DFT results

According to MACE-MPA-0 (machine-learned potential), InGa2N2As (Imm2, orthorhombic) (-1.5% biaxial strain in the (001) plane) (remark: doubtful: it relaxed to a cell whose proportions differ from the given one's by over 8%) has a volume of 16.2 Å³ per atom.
According to PET-OMat-S (machine-learned potential), AlHfBi (P4/nmm, tetragonal) (remark: without LO-TO splitting) has a highest zone-center phonon of 258 cm⁻¹.
At the hybrid DFT (HSE06) level, LiAgTa2O6 (R3) shows a formation energy of -2.42 eV per atom.
At the DFT (r2SCAN) level, AgGa2PTe2 (I-4m2, tetragonal) shows a density of 5.502 g/cm³, a mean distance to the nearest neighbour of 2.547 Å, a lattice constant a of 4.121 Å, a lattice constant c of 18.96 Å and a mean distance from the P site to its 4 nearest neighbours of 2.428 Å.
According to GAM, Ga2PN (P4/mmm, tetragonal) has a volume of 13.8 Å³ per atom.
At the DFT (r2SCAN) level, ordered Sn0.2Ge0.1Si0.7 (R3m, rhombohedral) shows a lattice constant a of 4.022 Å, a lattice constant c of 49.48 Å, a density of 3.642 g/cm³ and a mean distance to the nearest neighbour of 2.413 Å.
At the DD-PBE0 level, Zn2MoO5 (C2) (at 6 GPa) shows a theoretical smallest direct gap of 3.768 eV.
According to DFT (r2SCAN), Ba4Pt (P2/m, monoclinic) has an elastic Debye temperature of 89.58 K.
According to hybrid DFT (HSE06), KLiCdSe2 (I-4m2) (on the lattice of KLiMgSe2) has a theoretical band gap of 2.39 eV.
At the DFT (r2SCAN) level, RbTlI2 (R3m, rhombohedral) shows a hole mass (harmonic mean over directions) of 1.746 m_e.
According to hybrid DFT (HSE06), Ta2RhPd (P4/mmm) has a volume of 15.8 Å³ per atom.
At the DFT (r2SCAN) level, Ti4Zn (I4/mmm) (-2.4% biaxial strain in the (100) plane) shows a volume of 16.1 Å³ per atom.
At the PET-OMAD-S (machine-learned potential) level, Pt2CoAl3 (P4/mmm, tetragonal) (-0.75% uniaxial strain along [110]) (remark: without LO-TO splitting) shows a highest zone-center phonon of 345 cm⁻¹.
At the DFT (LDA) level, Fe2Pt2Ga (C2/m, monoclinic) shows a magnetic moment of 1.06 μB per atom.
At the DFT-PBEsol level, Y2NBi (P4/nmm, tetragonal) (remark: without LO-TO splitting) shows a highest zone-center phonon of 503 cm⁻¹.
At the r2SCAN+rVV10 level, LiAgAl2Te4 (I-42m) (remark: doubtful) shows a hole mass (harmonic mean over directions) of 0.428 m_e.
According to PET-MAD-S 1.6 (machine-learned potential), HfTaNb (Imma, orthorhombic) has a formation energy of -0.01 eV per atom.
According to Hartree-Fock, MgHgZnSe3 (P3m1) (-3% biaxial strain in the (11-20) plane, other dimensions held) has an energy relative to the unstrained cell of 20.40 meV/atom and a mean in-plane stress, positive in tension of -4.086 GPa.
According to hybrid DFT (HSE06), trirutile MgBi2O6 (-1% biaxial strain in the (001) plane) has a volume of 12.4 Å³ per atom.
At the DFT (LDA) level, Au5Al (P4/mmm, tetragonal) shows a density of states within about 0.2 eV of the Fermi level of 0.270 states/eV per atom.
At the r2SCAN+SOC level, SrCa3Ag6Al2 (R3m, rhombohedral) shows a density of states within about 0.4 eV of the Fermi level of 0.479 states/eV per atom.
According to rVV10, As4S7 (P-1, triclinic) (remark: doubtful) has an electron effective mass of 0.24 electron masses.
At the DFT (r2SCAN) level, NbAuLi (Cmme, orthorhombic) shows a density of states within about 0.2 eV of the Fermi level of 0.441 states/eV per atom.
At the DFT (LDA) level, GeSi3 (P-4m2) shows a volume of 20.3 Å³ per atom.